We ran SOGGA11 on Ti6Nb2VZn3 in Cmmm (biaxial ε∥ = +2.4%, (001) plane) and found that its average volume per atom is 17 Å³ per atom.

We ran LDA on SnCdSeTe in P4mm and found that its average volume per atom is 26 Å³ per atom.